First-principles data

Task: estimate the HSE06@PBE result for SrC2N2Se2 in C2/c, #15 (under uniaxial strain of -3.6% in the [001] direction, other dimensions fixed).
Answer: calculated lowest direct bandgap 4.236 eV